Relaxed structures from a DFT study of these cases:
- Si on Ga's site with added H near the interface of Al2O3 on GaN(0001)
- Si on Ga's site near the interface of Al2O3 on GaN(0001)

They can include metastable forms and reference structures, such as a clean host or a free molecule. Learned potentials proposed many of the starting structures, and made any amorphous part.

A periodic cell (Al52Ga74H4N75O79Si, net moment 1 μB), relaxed in r2SCAN:
285
Lattice="11.4785 0 0 -0.4415 11.47 0 -0.3313 -0.3754 23.6772" pbc="T T T"
N 7.862 5.499 0.035
N 0.796 10.09 0.033
N 8.741 2.459 0.108
N 2.525 4.007 0.081
N 10.955 4.789 0.128
N 6.54 0.175 0.233
N 0.338 1.691 0.189
N 4.749 6.267 0.168
N 6.964 8.557 0.151
N 3.907 9.367 0.188
N 1.686 7.064 0.25
N 10.045 7.835 0.289
N 9.156 10.891 0.282
Ga 5.159 1.488 0.673
Ga 2.16 2.195 0.704
Ga 7.354 3.74 0.673
Ga 2.547 10.63 0.74
Ga 10.475 3.01 0.771
Ga 4.314 4.469 0.751
Ga 1.226 5.246 0.805
Ga 9.575 6.007 0.805
Ga 6.557 6.752 0.772
Ga 3.482 7.576 0.82
Ga 0.342 8.358 0.828
Ga 5.67 9.831 0.828
Ga 10.967 11.341 0.793
Ga 8.301 0.734 0.851
Ga 8.685 9.086 0.887
N 5.183 1.445 2.667
N 2.111 2.203 2.679
N 10.502 2.973 2.724
N 7.395 3.732 2.674
N 4.306 4.492 2.713
N 1.227 5.269 2.748
N 6.53 6.79 2.732
N 2.541 10.626 2.707
N 10.952 11.379 2.738
N 8.288 0.693 2.78
N 9.611 6.02 2.757
N 3.435 7.567 2.761
N 0.352 8.333 2.766
N 8.723 9.094 2.814
N 5.646 9.858 2.767
Ga 3.432 0.937 3.346
Ga 5.64 3.218 3.334
Ga 6.507 0.189 3.369
Ga 0.352 1.698 3.362
Ga 8.724 2.488 3.371
Ga 2.548 3.98 3.36
Ga 10.94 4.751 3.387
Ga 7.839 5.5 3.363
Ga 4.762 6.274 3.357
Ga 1.67 7.049 3.396
Ga 10.059 7.806 3.394
Ga 6.953 8.57 3.406
Ga 3.866 9.362 3.375
Ga 0.795 10.116 3.383
Ga 9.18 10.888 3.401
N 6.519 0.182 5.322
N 3.419 0.927 5.321
N 0.344 1.682 5.334
N 8.737 2.47 5.331
N 5.64 3.222 5.299
N 2.536 3.987 5.323
N 10.94 4.745 5.345
N 7.848 5.517 5.319
N 4.756 6.29 5.313
N 3.855 9.363 5.34
N 0.781 10.107 5.33
N 1.654 7.052 5.356
N 10.067 7.811 5.358
N 6.96 8.59 5.352
N 9.191 10.881 5.362
Ga 4.313 4.499 5.927
Ga 8.288 0.684 5.966
Ga 5.186 1.446 5.951
Ga 2.102 2.207 5.973
Ga 10.504 2.959 5.981
Ga 7.404 3.737 5.957
Ga 1.219 5.263 5.987
Ga 9.61 6.021 5.968
Ga 6.527 6.794 5.953
Ga 3.431 7.564 5.951
Ga 0.345 8.339 5.981
Ga 8.736 9.09 5.975
Ga 5.629 9.874 5.962
Ga 2.525 10.624 5.97
Ga -0.52 11.373 5.986
N 8.308 0.659 7.924
N 5.157 1.431 7.903
N 2.09 2.206 7.937
N 10.523 2.928 7.947
N 7.412 3.736 7.913
N 4.31 4.51 7.874
N 9.622 6.035 7.924
N 6.536 6.816 7.9
N 3.42 7.574 7.902
N 8.751 9.09 7.927
N 5.598 9.891 7.914
N 1.204 5.29 7.963
N 0.376 8.465 7.992
N 2.383 10.584 7.979
N -0.416 11.267 8.004
Ga 5.625 3.228 8.513
Ga 2.564 3.995 8.543
Ga 4.766 6.297 8.493
Ga 6.955 8.619 8.521
Ga 3.843 9.35 8.549
Ga 6.51 0.203 8.57
Ga 3.402 0.939 8.59
Ga 0.36 1.662 8.64
Ga 8.735 2.448 8.553
Ga 10.903 4.741 8.588
Ga 7.843 5.533 8.563
Ga 1.681 7.074 8.588
Ga 10.052 7.806 8.596
Si 0.784 10.087 8.599
Ga 9.192 10.86 8.589
N 5.624 3.253 10.443
N 4.772 6.326 10.415
N 0.794 10.036 10.395
N 6.478 0.258 10.519
N 3.395 0.93 10.536
N 8.737 2.45 10.491
N 2.597 3.982 10.502
N 7.809 5.538 10.527
N 10.062 7.761 10.542
N 6.974 8.674 10.453
N 3.844 9.376 10.48
N 9.209 10.884 10.525
N 0.34 1.631 10.623
N 10.87 4.744 10.562
N 1.691 7.039 10.563
Ga 1.219 5.217 11.007
Ga 7.388 3.722 11.053
Ga 4.372 4.563 11.077
Ga 6.502 6.873 11.075
Ga 3.485 7.589 11.099
Ga 8.755 9.111 11.1
Ga 5.621 9.932 11.077
Ga 8.273 0.671 11.19
Ga 5.134 1.529 11.189
Ga 2.116 2.221 11.191
Ga 10.471 2.93 11.152
Ga 0.327 8.234 11.237
Ga 2.536 10.618 11.172
Ga 9.53 6.019 11.285
Ga -0.52 11.275 11.263
H 8.315 0.588 12.721
O 1.116 5.021 12.839
O 6.563 7.398 12.837
O 7.31 3.355 12.876
O 4.783 4.796 12.918
O 3.868 7.52 12.898
O 9.061 8.953 12.922
O 5.304 10.019 12.886
O 4.731 1.967 12.969
O 1.836 2.44 13.022
O -0.221 10.649 13.022
O 2.532 10.815 13.048
O 10.403 3.001 13.089
O 9.02 6.133 13.142
O 0.223 7.843 13.144
Al 8.12 7.669 13.665
Al 5.607 3.326 13.754
Al 0.532 3.575 13.792
Al 5.277 8.408 13.814
Al 8.732 2.911 13.887
Al 4.03 6.077 13.922
Al 0.844 6.373 13.933
Al 4.125 10.926 13.958
Al 10.562 9.174 14.062
Al 1.124 11.113 14.267
Al 2.902 2.375 14.461
O 8.664 1.339 14.748
O -0.278 5.232 14.832
O 2.428 6.2 14.764
Al 9.346 5.744 14.917
O 6.959 8.634 14.853
O 5.561 0.477 15.005
O 4.131 3.607 14.99
O 4.229 9.44 14.979
O 0.426 0.768 15.13
O 5.075 6.877 15.068
O 9.659 7.632 15.1
O 3.093 0.704 15.159
O 6.658 2.984 15.23
O 8.976 4.028 15.182
O 0.705 9.611 15.212
O 9.446 10.25 15.191
O 1.405 3.115 15.337
Al 10.153 0.504 15.356
Al 7.041 1.182 15.592
O 7.525 5.954 15.648
Al 7.968 9.648 15.933
Al 6.499 7.331 16.128
Al 7.463 4.23 16.29
Al 4.527 0.841 16.499
Al 2.422 6.498 16.51
Al 0.652 1.974 16.609
Al -0.157 5.081 16.638
O 7.276 11.104 16.558
Al 4.343 3.966 16.72
Al 4.069 9.167 16.669
O 10.353 1.448 16.821
O 2.589 8.222 16.844
O 0.743 6.52 16.902
Al 0.974 9.096 16.879
O 9.727 5.835 16.951
Al 9.622 7.62 17.025
O 7.973 8.282 17.076
O 6.164 1.444 17.209
O 3.823 2.362 17.265
O 5.922 4.529 17.366
O 3.227 5.215 17.41
O 5.331 8.067 17.353
O 10.763 8.92 17.429
O 0.01 3.559 17.488
O 3.986 10.763 17.463
O 8.514 3.822 17.767
Al 9.582 2.465 18.01
Al 7.163 0.372 18.081
O 1.526 1.381 18.088
O 1.555 9.856 18.463
O 8.513 1.198 18.747
Al 9.06 5.365 18.692
Al 3.303 2.32 18.956
O 9.697 7.23 18.994
Al 5.072 7.684 19.067
Al 10.272 9.316 19.115
Al 1.538 -0.019 19.195
Al 5.892 4.642 19.196
O 2.137 3.676 19.337
O 5.915 10.805 19.254
O -0.626 11.03 19.305
Al 0.316 3.484 19.378
O 10.716 4.972 19.423
Al 2.93 5.321 19.373
O 4.648 6.016 19.415
O 3.748 8.822 19.42
O 8.682 10.131 19.352
Al 4.1 10.663 19.365
O 10.582 2.205 19.49
O 1.678 6.646 19.457
O 3.397 0.609 19.597
Al 1.945 8.452 19.645
Al 9.871 0.514 19.68
O 4.805 3.274 19.661
O 7.537 5.212 19.7
Al -0.194 6.673 19.811
O 6.5 8.1 19.937
Al 7.117 9.692 19.867
O 0.115 8.508 20.072
O 1.583 -0.278 21.131
O 6.733 2.093 21.335
O 0.538 3.639 21.304
O 3.047 5.135 21.298
O 3.981 10.627 21.325
O 9.326 0.636 21.409
O 5.805 4.775 21.524
O 10.779 6.319 21.549
O 2.041 8.654 21.467
O 3.403 2.29 21.55
Al 5.238 2.942 21.552
O 8.966 3.861 21.576
Al 7.603 5.134 21.648
O 7.243 9.762 21.637
Al 3.164 0.462 21.676
O 8.021 6.924 21.723
O 4.829 7.645 21.74
O 10.027 9.266 21.735
Al 0.477 9.596 21.763
Al 8.347 2.137 21.898
Al 2.235 3.646 21.871
Al 10.609 4.522 21.926
Al 6.631 8.073 21.89
Al 4.477 5.898 21.984
Al 3.665 9.007 22.011
Al 9.628 7.529 22.14
Al 8.766 10.483 22.141
H -0.014 1.297 22.844
H 6.244 -0.231 22.889
H 1.354 6.713 22.907
N 3.093 0.514 23.649
N 5.261 2.868 23.644

A periodic cell (Al52Ga74H4N75O79Si, charge +1), relaxed in r2SCAN:
285
Lattice="11.4785 0 0 -0.4415 11.47 0 -0.3313 -0.3754 23.6772" pbc="T T T"
N 7.861 5.499 0.046
N 0.795 10.09 0.042
N 8.74 2.459 0.118
N 2.524 4.007 0.087
N 10.953 4.788 0.133
N 6.538 0.174 0.242
N 0.337 1.691 0.199
N 4.747 6.267 0.177
N 6.963 8.556 0.159
N 3.904 9.366 0.193
N 1.684 7.063 0.259
N 10.043 7.834 0.298
N 9.154 10.891 0.289
Ga 5.158 1.487 0.675
Ga 2.159 2.196 0.706
Ga 7.353 3.74 0.676
Ga 2.546 10.63 0.742
Ga 10.474 3.01 0.773
Ga 4.312 4.469 0.754
Ga 1.224 5.245 0.806
Ga 9.573 6.006 0.807
Ga 6.555 6.751 0.774
Ga 3.481 7.576 0.822
Ga 0.34 8.358 0.831
Ga 5.667 9.829 0.829
Ga 10.965 11.34 0.796
Ga 8.3 0.734 0.854
Ga 8.684 9.086 0.889
N 5.183 1.443 2.675
N 2.111 2.203 2.686
N 10.503 2.973 2.731
N 7.395 3.731 2.683
N 4.305 4.492 2.721
N 6.53 6.789 2.739
N 2.541 10.626 2.714
N 10.952 11.378 2.744
N 8.289 0.693 2.787
N 1.226 5.268 2.754
N 9.612 6.018 2.764
N 3.434 7.567 2.767
N 0.352 8.332 2.772
N 8.723 9.094 2.82
N 5.645 9.857 2.772
Ga 3.431 0.937 3.347
Ga 5.64 3.217 3.334
Ga 6.507 0.188 3.368
Ga 0.352 1.697 3.362
Ga 8.725 2.487 3.372
Ga 2.547 3.98 3.361
Ga 10.94 4.75 3.389
Ga 7.839 5.5 3.362
Ga 4.762 6.274 3.357
Ga 1.669 7.048 3.397
Ga 10.059 7.805 3.393
Ga 6.953 8.569 3.405
Ga 3.866 9.362 3.374
Ga 0.795 10.115 3.384
Ga 9.18 10.887 3.401
N 6.52 0.182 5.324
N 3.418 0.927 5.324
N 0.345 1.681 5.337
N 8.739 2.469 5.333
N 5.64 3.222 5.301
N 2.535 3.986 5.327
N 10.941 4.744 5.349
N 7.848 5.517 5.321
N 4.756 6.291 5.315
N 3.854 9.363 5.342
N 0.781 10.106 5.332
N 1.654 7.051 5.36
N 10.068 7.811 5.359
N 6.96 8.589 5.354
N 9.193 10.881 5.365
Ga 5.186 1.445 5.948
Ga 4.314 4.499 5.925
Ga 3.432 7.564 5.949
Ga 8.289 0.683 5.963
Ga 2.102 2.206 5.973
Ga 10.505 2.959 5.98
Ga 7.405 3.737 5.955
Ga 1.219 5.263 5.987
Ga 9.611 6.021 5.966
Ga 6.528 6.794 5.951
Ga 0.345 8.339 5.979
Ga 8.737 9.089 5.972
Ga 5.63 9.873 5.958
Ga 2.525 10.624 5.969
Ga -0.519 11.372 5.985
N 8.312 0.657 7.92
N 5.159 1.43 7.899
N 2.091 2.206 7.936
N 10.527 2.927 7.946
N 7.415 3.735 7.909
N 4.311 4.509 7.87
N 9.624 6.034 7.922
N 6.538 6.814 7.897
N 3.421 7.573 7.899
N 8.753 9.088 7.924
N 5.6 9.888 7.909
N 1.206 5.289 7.963
N 0.378 8.463 7.99
N 2.385 10.584 7.976
N -0.413 11.267 8.002
Ga 5.628 3.228 8.508
Ga 2.567 3.994 8.542
Ga 4.768 6.296 8.491
Ga 6.957 8.617 8.519
Ga 3.845 9.35 8.547
Ga 6.513 0.2 8.564
Ga 3.405 0.939 8.588
Ga 0.363 1.661 8.64
Ga 8.737 2.447 8.551
Ga 10.904 4.741 8.586
Ga 7.844 5.531 8.561
Ga 1.684 7.075 8.585
Ga 10.053 7.805 8.594
Si 0.786 10.086 8.597
Ga 9.194 10.858 8.586
N 5.626 3.254 10.432
N 4.774 6.324 10.41
N 6.976 8.673 10.447
N 0.797 10.034 10.391
N 6.484 0.255 10.507
N 3.396 0.931 10.529
N 8.739 2.451 10.485
N 2.597 3.983 10.498
N 7.812 5.538 10.52
N 10.064 7.761 10.535
N 3.845 9.377 10.474
N 9.213 10.883 10.519
N 0.344 1.633 10.62
N 10.873 4.745 10.556
N 1.693 7.04 10.556
Ga 1.221 5.22 11.007
Ga 7.389 3.722 11.05
Ga 4.375 4.561 11.074
Ga 6.504 6.871 11.075
Ga 3.49 7.589 11.095
Ga 8.756 9.111 11.1
Ga 5.625 9.931 11.075
Ga 8.275 0.671 11.186
Ga 5.143 1.526 11.176
Ga 2.122 2.222 11.198
Ga 10.472 2.93 11.152
Ga 0.328 8.234 11.233
Ga 2.539 10.619 11.172
Ga 9.531 6.02 11.283
Ga -0.518 11.275 11.262
H 8.321 0.585 12.716
O 1.112 5.029 12.832
O 6.57 7.398 12.832
O 4.758 1.948 12.948
O 7.313 3.358 12.867
O 4.779 4.788 12.911
O 3.873 7.519 12.889
O 9.066 8.952 12.916
O 5.306 10.021 12.879
O 1.837 2.451 13.023
O -0.218 10.655 13.016
O 2.533 10.815 13.041
O 10.401 3.006 13.079
O 9.03 6.131 13.132
O 0.229 7.846 13.13
Al 5.605 3.314 13.749
Al 8.126 7.668 13.668
Al 0.522 3.588 13.794
Al 5.282 8.411 13.814
Al 8.727 2.911 13.887
Al 4.035 6.077 13.916
Al 0.848 6.379 13.934
Al 4.128 10.933 13.952
Al 10.563 9.179 14.064
Al 1.126 11.113 14.273
Al 2.877 2.379 14.483
O 8.664 1.336 14.74
O -0.274 5.229 14.826
O 2.434 6.198 14.755
O 6.961 8.636 14.848
Al 9.35 5.742 14.916
O 5.559 0.48 15.005
O 4.129 3.593 14.984
O 4.233 9.444 14.972
O 0.425 0.767 15.137
O 5.079 6.878 15.061
O 9.659 7.631 15.091
O 3.087 0.701 15.152
O 6.664 2.984 15.22
O 8.98 4.027 15.178
O 0.701 9.604 15.206
O 9.445 10.251 15.188
O 1.391 3.118 15.339
Al 10.151 0.506 15.36
Al 7.042 1.181 15.591
O 7.53 5.956 15.638
Al 7.967 9.65 15.933
Al 6.502 7.332 16.126
Al 7.464 4.232 16.284
Al 4.529 0.842 16.499
Al 2.43 6.504 16.503
Al 0.643 1.98 16.619
Al -0.15 5.089 16.638
O 7.277 11.106 16.559
Al 4.34 3.965 16.715
Al 4.073 9.172 16.664
O 10.346 1.46 16.82
O 2.596 8.226 16.838
O 9.731 5.835 16.948
O 0.744 6.541 16.874
Al 0.971 9.082 16.875
Al 9.621 7.619 17.025
O 7.972 8.28 17.071
O 6.165 1.449 17.207
O 3.818 2.362 17.26
O 5.92 4.531 17.356
O 3.221 5.213 17.404
O 5.332 8.068 17.35
O 10.758 8.921 17.426
O 0.021 3.571 17.494
O 3.987 10.766 17.464
O 8.511 3.827 17.765
Al 9.569 2.464 18.017
Al 7.158 0.373 18.082
O 1.526 1.386 18.093
O 1.551 9.851 18.462
Al 9.058 5.366 18.694
O 8.508 1.196 18.754
Al 3.294 2.318 18.95
O 9.694 7.227 18.993
Al 5.071 7.685 19.064
Al 10.272 9.32 19.111
Al 1.537 -0.022 19.195
Al 5.888 4.641 19.186
O 2.137 3.676 19.346
O 5.912 10.806 19.256
O -0.627 11.034 19.305
Al 0.314 3.486 19.381
O 10.709 4.971 19.434
Al 2.927 5.323 19.374
O 4.646 6.016 19.412
O 3.746 8.821 19.427
O 8.683 10.13 19.365
Al 4.097 10.662 19.367
O 10.576 2.208 19.491
O 1.67 6.646 19.451
O 3.394 0.608 19.602
Al 1.941 8.451 19.648
Al 9.869 0.515 19.686
O 4.805 3.273 19.66
O 7.531 5.208 19.701
Al -0.201 6.675 19.817
O 6.496 8.101 19.942
Al 7.113 9.693 19.873
O 0.108 8.51 20.077
O 1.58 -0.28 21.137
O 6.73 2.089 21.348
O 0.535 3.636 21.312
O 3.043 5.14 21.304
O 3.978 10.627 21.331
O 9.327 0.638 21.418
Al 5.235 2.943 21.547
O 5.801 4.773 21.537
O 2.036 8.65 21.472
O 3.406 2.291 21.56
O 8.962 3.861 21.585
Al 7.598 5.133 21.646
O 10.777 6.32 21.558
O 7.24 9.762 21.645
Al 3.163 0.462 21.676
O 8.017 6.922 21.731
O 4.827 7.643 21.75
O 10.027 9.265 21.75
Al 0.474 9.595 21.765
Al 8.345 2.137 21.903
Al 2.233 3.646 21.87
Al 10.606 4.522 21.926
Al 6.628 8.072 21.892
Al 4.475 5.898 21.989
Al 3.661 9.005 22.011
Al 9.625 7.528 22.146
Al 8.764 10.482 22.145
H 6.243 -0.23 22.898
H -0.015 1.297 22.854
H 1.352 6.714 22.915
N 3.091 0.514 23.658
N 5.26 2.867 23.659

A periodic cell (Al52Ga74H4N75O79Si, charge +2, net moment 1 μB), relaxed in r2SCAN:
285
Lattice="11.4785 0 0 -0.4415 11.47 0 -0.3313 -0.3754 23.6772" pbc="T T T"
N 7.86 5.498 0.049
N 0.793 10.088 0.043
N 8.737 2.461 0.117
N 2.523 4.004 0.08
N 10.95 4.788 0.125
N 6.536 0.174 0.24
N 0.334 1.69 0.195
N 4.747 6.264 0.175
N 6.963 8.555 0.16
N 3.904 9.364 0.188
N 1.683 7.062 0.255
N 10.041 7.834 0.298
N 9.151 10.893 0.286
Ga 5.152 1.485 0.671
Ga 2.156 2.195 0.698
Ga 7.348 3.741 0.671
Ga 4.306 4.469 0.747
Ga 2.543 10.628 0.736
Ga 8.297 0.735 0.849
Ga 10.472 3.012 0.765
Ga 1.221 5.244 0.796
Ga 9.573 6.008 0.802
Ga 6.553 6.752 0.771
Ga 3.479 7.575 0.815
Ga 0.339 8.358 0.826
Ga 5.664 9.828 0.824
Ga 10.963 11.339 0.79
Ga 8.683 9.088 0.885
N 5.181 1.44 2.674
N 2.11 2.199 2.682
N 10.503 2.971 2.727
N 7.395 3.729 2.681
N 4.304 4.489 2.716
N 1.227 5.265 2.747
N 6.53 6.787 2.737
N 2.541 10.622 2.71
N 10.952 11.376 2.741
N 8.288 0.691 2.784
N 9.614 6.017 2.761
N 3.434 7.564 2.762
N 0.353 8.329 2.769
N 8.725 9.093 2.818
N 5.645 9.854 2.768
Ga 3.431 0.93 3.347
Ga 5.642 3.212 3.334
Ga 6.509 0.183 3.37
Ga 0.353 1.693 3.363
Ga 8.729 2.483 3.372
Ga 2.547 3.973 3.361
Ga 10.943 4.746 3.389
Ga 7.843 5.496 3.363
Ga 4.764 6.27 3.357
Ga 1.671 7.043 3.396
Ga 10.062 7.802 3.394
Ga 6.957 8.567 3.406
Ga 3.868 9.357 3.375
Ga 0.796 10.11 3.384
Ga 9.183 10.885 3.402
N 6.521 0.18 5.321
N 3.417 0.924 5.321
N 0.345 1.679 5.334
N 8.74 2.467 5.33
N 5.641 3.219 5.297
N 2.535 3.984 5.322
N 10.941 4.742 5.345
N 7.85 5.516 5.317
N 4.757 6.288 5.311
N 6.962 8.588 5.35
N 3.855 9.361 5.338
N 0.782 10.104 5.33
N 1.654 7.049 5.356
N 10.069 7.81 5.357
N 9.194 10.88 5.362
Ga 4.312 4.498 5.928
Ga 8.289 0.682 5.967
Ga 5.184 1.444 5.951
Ga 2.1 2.205 5.977
Ga 10.505 2.958 5.985
Ga 7.404 3.737 5.958
Ga 1.219 5.263 5.992
Ga 9.611 6.022 5.971
Ga 6.527 6.794 5.954
Ga 3.431 7.563 5.953
Ga 0.346 8.338 5.984
Ga 8.737 9.089 5.976
Ga 5.628 9.872 5.962
Ga 2.523 10.622 5.973
Ga -0.519 11.371 5.991
N 8.313 0.655 7.918
N 5.159 1.427 7.896
N 2.092 2.203 7.934
N 10.529 2.925 7.945
N 7.417 3.733 7.905
N 4.312 4.506 7.868
N 9.626 6.033 7.92
N 6.541 6.812 7.894
N 3.424 7.57 7.897
N 8.755 9.087 7.923
N 5.602 9.885 7.907
N 1.208 5.287 7.961
N 0.381 8.46 7.988
N 2.387 10.581 7.974
N -0.412 11.265 8
Ga 5.63 3.225 8.511
Ga 2.569 3.99 8.547
Ga 4.771 6.293 8.495
Ga 6.961 8.614 8.524
Ga 6.516 0.197 8.567
Ga 3.405 0.936 8.593
Ga 0.365 1.658 8.646
Ga 8.74 2.444 8.555
Ga 10.906 4.739 8.592
Ga 7.848 5.529 8.566
Ga 1.686 7.072 8.591
Ga 10.056 7.803 8.6
Ga 3.847 9.347 8.551
Si 0.788 10.083 8.601
Ga 9.196 10.856 8.592
N 5.629 3.252 10.43
N 4.778 6.322 10.41
N 6.979 8.671 10.447
N 0.798 10.033 10.392
N 6.486 0.253 10.505
N 3.397 0.929 10.529
N 8.742 2.449 10.484
N 2.599 3.981 10.497
N 7.815 5.536 10.519
N 10.066 7.76 10.536
N 3.847 9.375 10.473
N 9.215 10.882 10.521
N 0.345 1.632 10.62
N 10.875 4.743 10.555
N 1.695 7.039 10.555
Ga 1.223 5.219 11.011
Ga 7.391 3.721 11.054
Ga 4.377 4.559 11.078
Ga 6.505 6.87 11.081
Ga 3.491 7.588 11.099
Ga 8.758 9.11 11.106
Ga 5.626 9.929 11.078
Ga 8.276 0.67 11.191
Ga 5.145 1.524 11.178
Ga 2.124 2.22 11.203
Ga 10.474 2.93 11.158
Ga 0.33 8.233 11.239
Ga 2.54 10.616 11.176
Ga 9.533 6.02 11.289
Ga -0.516 11.274 11.27
H 8.32 0.579 12.719
O 1.113 5.03 12.833
O 6.575 7.399 12.834
O 4.761 1.946 12.945
O 7.316 3.355 12.866
O 4.787 4.788 12.908
O 3.879 7.518 12.889
O 9.069 8.951 12.918
O 5.308 10.023 12.878
O 1.837 2.451 13.024
O -0.215 10.657 13.019
O 2.533 10.812 13.041
O 10.402 3.008 13.079
O 9.033 6.13 13.131
O 0.231 7.845 13.129
Al 5.607 3.311 13.749
Al 8.13 7.668 13.674
Al 0.522 3.591 13.797
Al 5.285 8.413 13.817
Al 8.729 2.91 13.891
Al 4.042 6.076 13.917
Al 0.853 6.381 13.937
Al 4.128 10.936 13.953
Al 10.566 9.18 14.07
Al 1.129 11.109 14.281
Al 2.874 2.378 14.486
O 8.668 1.335 14.74
O -0.269 5.23 14.827
O 2.441 6.196 14.753
O 6.963 8.638 14.849
Al 9.354 5.741 14.916
O 5.563 0.481 15.003
O 4.13 3.593 14.978
O 4.235 9.446 14.971
O 3.092 0.697 15.148
O 5.082 6.879 15.063
O 9.659 7.63 15.09
O 0.431 0.762 15.151
O 6.668 2.984 15.217
O 8.982 4.028 15.18
O 0.702 9.595 15.205
O 9.447 10.253 15.191
O 1.393 3.118 15.339
Al 10.155 0.508 15.367
Al 7.046 1.181 15.591
O 7.535 5.96 15.638
Al 7.968 9.653 15.934
Al 6.504 7.333 16.128
Al 7.464 4.235 16.279
Al 4.533 0.842 16.495
Al 2.438 6.508 16.499
Al 0.645 1.99 16.624
Al -0.139 5.101 16.637
O 7.278 11.109 16.561
Al 4.336 3.966 16.709
Al 4.079 9.176 16.662
O 10.346 1.477 16.822
O 2.608 8.226 16.842
O 0.747 6.565 16.857
Al 0.971 9.061 16.872
O 9.739 5.835 16.953
Al 9.618 7.619 17.023
O 7.972 8.284 17.074
O 6.164 1.453 17.206
O 3.815 2.362 17.251
O 5.915 4.535 17.347
O 3.214 5.211 17.407
O 5.334 8.071 17.352
O 10.756 8.919 17.426
O 0.043 3.589 17.5
O 3.988 10.768 17.465
O 8.505 3.83 17.766
Al 9.551 2.461 18.021
Al 7.152 0.373 18.081
O 1.533 1.398 18.105
O 1.549 9.845 18.46
Al 9.057 5.367 18.693
O 8.501 1.192 18.76
Al 3.273 2.31 18.933
O 9.692 7.224 18.998
Al 5.07 7.684 19.062
Al 10.273 9.324 19.106
Al 1.537 -0.026 19.192
Al 5.884 4.639 19.171
O 5.911 10.804 19.258
O -0.627 11.038 19.299
Al 0.31 3.484 19.378
O 2.137 3.675 19.364
Al 2.923 5.324 19.37
O 4.643 6.015 19.417
O 1.662 6.645 19.448
O 3.746 8.82 19.439
O 8.686 10.13 19.38
Al 4.098 10.661 19.364
O 10.568 2.21 19.487
O 10.699 4.966 19.457
O 3.392 0.606 19.606
Al 1.938 8.45 19.645
Al 9.869 0.516 19.685
O 4.802 3.271 19.653
O 7.523 5.208 19.699
Al -0.205 6.676 19.821
O 6.494 8.099 19.944
Al 7.112 9.692 19.871
O 0.104 8.514 20.081
O 1.578 -0.283 21.137
O 0.529 3.624 21.315
O 3.037 5.144 21.306
O 3.98 10.628 21.335
O 9.327 0.641 21.421
O 6.72 2.079 21.357
Al 5.228 2.941 21.521
O 5.798 4.766 21.543
O 2.033 8.644 21.474
O 3.41 2.289 21.567
O 8.952 3.859 21.585
Al 7.593 5.131 21.628
O 10.781 6.324 21.566
O 7.235 9.761 21.647
Al 3.163 0.461 21.663
O 8.014 6.917 21.735
O 4.829 7.641 21.756
O 10.026 9.265 21.76
Al 0.471 9.591 21.756
Al 8.341 2.136 21.895
Al 2.232 3.643 21.851
Al 10.601 4.523 21.905
Al 6.627 8.07 21.883
Al 4.474 5.895 21.979
Al 3.661 9.003 21.998
Al 9.622 7.529 22.142
Al 8.762 10.482 22.136
H -0.017 1.296 22.85
H 6.237 -0.229 22.895
H 1.351 6.714 22.911
N 3.089 0.511 23.657
N 5.259 2.864 23.663
